NiRhAs2Se6 in #5
functional: r2SCAN+rVV10
remark: doubtful: it includes the strain energy of another functional's geometry
energy of mixing from NiAsSe3 and RhAsSe3 in the C2/m structure: 14.80 meV/atom